Simulation summary

ordered PbS$_{0.5}$Se$_{0.5}$ in No. 123; PBE (remark: doubtful: it includes the strain energy of another functional's geometry); formation energy -0.5 eV/atom
Na$_2$OsO$_4$ in No. 189; PBEsol (remark: doubtful: it includes the strain energy of another functional's geometry); formation energy -1.4 eV/atom
In2GaN2Sb in P3m1; PET-OMAD-S (machine-learned potential); formation energy 0.0 eV/atom
TiMoN$_2$ in No. 187; PBE; formation energy -1.0 eV/atom